CaF2-type nickel disilicide, silicon 2p3/2 core state by HSE06 => core-level binding energy referenced to the Fermi level 100.19 eV
strontium hafnium oxide Sr2Hf3O8 (C2/m) by r²SCAN => electron-phonon contribution to the band gap temperature coefficient at 300 K (fixed lattice) -0.80 meV/K, constant-volume zero-point band-gap renormalisation -577 meV, phonon-induced band gap shift at 300 K (fixed lattice, including zero-point motion) -706 meV
β-antimony trioxide, electron carriers by HSE06+SOC => highest power factor normalised by the relaxation time at 300 K with a Seebeck coefficient of magnitude no less than 100 microvolts per K 5.4 ×10¹⁰ W/(m K² s)
InSbSe (Cm) by r2SCAN+rVV10 and r2SCAN (remark: signs depend on the cell's orientation) => piezoelectric matrix element d31 (strain-charge form) 4.8 pC/N, piezoelectric matrix element d32 (strain-charge form) 2.1 pC/N, piezoelectric matrix element d33 (strain-charge form) -23.5 pC/N, piezoelectric matrix element d35 (strain-charge form) -14.7 pC/N
scandium carbodiimide (R-3c), 600 K by r²SCAN => 50% thermal conductivity accumulation frequency at 100 nm grain size 93 cm-1, 90% thermal conductivity accumulation frequency at 100 nm grain size 294 cm-1
SrSbO2Cl (Cmcm), 600 K by r²SCAN => median group velocity of heat-carrying phonons along the direction of highest thermal conductivity 2.6 km s⁻¹, median phonon lifetime (heat-carrying modes, κ_max direction) 3.1 ps
ordered BaAgAs0.5P0.5 (P-6m2), 300 K by r2SCAN+rVV10 => 50% thermal conductivity accumulation frequency 50 cm-1, 90% thermal conductivity accumulation frequency 94 cm-1
AlB2-type scandium diboride, scandium 2p core state, reference: scandium, in space group 194 by r²SCAN => core-level binding energy referenced to the Fermi level 397.71 eV, core-level shift -0.59 eV, initial-state core-level shift -1.27 eV, screening correction to the initial-state core-level shift 0.68 eV
magnesium zinc nitride Mg8ZnN6 (P6_3/mcm) by r2SCAN+SOC => intrinsic carrier concentration n_i at T = 900 K 6.4e+15 cm^-3
beta-copper(I) iodide (P6_3mc) by r2SCAN+SOC => ratio of a-axis electrical conductivity to relaxation time at 900 K without doping 0.00017 ×10¹⁸ per Ω m s, ratio of c-axis electrical conductivity to relaxation time at 900 K without doping 0.00019 ×10¹⁸ per Ω m s
ScGeNbO6 (P4_2nm) by r²SCAN => powder d_eff 4.14 pm/V, d_max for E(2ω) ∥ E(ω) 7.28 pm/V, Miller δ 0.070 pm/V
Ba2WO3F4 (Cc), p-type transport by r2SCAN+SOC (remark: The holes are so heavy that they may hop rather than move in bands, which the calculation assumes) => Seebeck coefficient at 600 K and a carrier concentration of 1e+18 cm⁻³ 823 μV K⁻¹, Seebeck coefficient at 600 K and a carrier concentration of 1e+19 cm⁻³ 625 μV K⁻¹, Seebeck coefficient at 600 K and a carrier concentration of 1e+20 cm⁻³ 426 μV K⁻¹, Seebeck coefficient at 600 K and a carrier concentration of 1e+21 cm⁻³ 226 μV K⁻¹
zinc indium telluride (I-42m) by HSE06 => electronic contribution to the dielectric constant 8.30, refraction index 2.88, birefringence Δn 0.005, reflectivity below the band gap 0.235, electronic polarizability volume 39.8 Å³ per formula unit
YAsS (Pnma) by r²SCAN => centroid of the Y-projected phonon DOS 147 cm-1, centroid of the As-projected phonon DOS 150 cm-1, centroid of the S-projected phonon DOS 246 cm-1
PdSe6Br2 (P-1) by r2SCAN+rVV10 => centroid of the Pd-projected phonon DOS 146 cm-1, centroid of the Se-projected phonon DOS 145 cm-1, centroid of the Br-projected phonon DOS 100 cm-1
barium strontium oxide BaSr2O3 (P-3m1), p-type transport by HSE06+SOC => Seebeck coefficient at 300 K and a carrier concentration of 1e+18 cm⁻³ 727 μV K⁻¹, Seebeck coefficient at 300 K and a carrier concentration of 1e+19 cm⁻³ 530 μV K⁻¹, Seebeck coefficient at 300 K and a carrier concentration of 1e+20 cm⁻³ 338 μV K⁻¹, Seebeck coefficient at 300 K and a carrier concentration of 1e+21 cm⁻³ 179 μV K⁻¹